Computed values

[PBEsol ΔSCF on r²SCAN+rVV10 geometries] dehydrated a-SiO₂ (strained, exposed Si sites, 1.4 free OH nm⁻²), C atom (bonded to H and 2 C; C-C 1.37 to 1.44 Å) of intact adsorbed pyrrole, coverage 0.69 per nm² (remark: not checked against measurements; one small patch, and a learned potential made the glass; the surface is metastable, as it has a lower form; less sure, as electrons probably drifted into a level that the hole pulls down): core-level C 1s binding-energy shift (relative to C bonded to H and 2 C in gaseous pyrrole) = 1.57 eV